Calculated properties

WC run on La2ZrTiSi2 (P-4m2) finished: average DOS within approximately ±0.4 eV of the Fermi level = 1.239 states/eV per atom
vdW-DF run on W2MoN3 (P-6m2), neutral W antisite on the Mo site, 24-atom cell finished: average DOS within approximately ±0.4 eV of the Fermi level = 0.484 states/eV per atom
DFT-r2SCAN run on HfMoN2 (P-6m2), neutral N antisite on the Mo site, 32-atom cell finished: average DOS within approximately ±0.4 eV of the Fermi level = 0.368 states/eV per atom
DFT-PBEsol run on TaNb3Ni16Al4 (P-43m) finished: average DOS within approximately ±0.4 eV of the Fermi level = 0.881 states/eV per atom, highest zone-center phonon frequency of the computed cell = 427.9 cm-1
DFT-HSE06 run on La2GaTe (Cmcm), Cd substitutional on Ga, 1 in 8 finished: average DOS within approximately ±0.4 eV of the Fermi level = 0.587 states/eV per atom
TM run on cubic PdSe2, Re substitutional on Pd, 1 in 8 finished: average DOS within approximately ±0.4 eV of the Fermi level = 0.568 states/eV per atom
HISS run on Hf3Ge2 (P4/mbm), Pt substitutional on Ge, 1 in 12 finished: average DOS within approximately ±0.4 eV of the Fermi level = 0.485 states/eV per atom
OFR2 run on ZrTiFe2 (P4/mmm), neutral Zr vacancy defect, 32-atom cell (remark: doubtful: the average over energy may be far from the value at the Fermi level itself, and can even change the other way) finished: average DOS within approximately ±0.4 eV of the Fermi level = 0.613 states/eV per atom